DFT results

Calculations on MoNiP2 (P63/mmc) with r2SCAN+SOC (remark: The undoped crystal's own electrons and holes change the coefficient by 10 μV/K or more up to 10²¹ per cm³ at 300 K, up to 10²¹ at 600 K and up to 10²¹ at 900 K, and the second set's often at heavier doping and lower temperature too. Those values, of which some even have their sign reversed, hang on the overlap, and on giving electrons and holes the same relaxation time. r2SCAN can close a real gap. HSE06 gives these bands no gap) yield a undoped carriers of each sign (300 K) of 2e+21 per cm³, a undoped carriers of each sign (600 K) of 2e+21 per cm³ and a undoped carriers of each sign (900 K) of 2.2e+21 per cm³.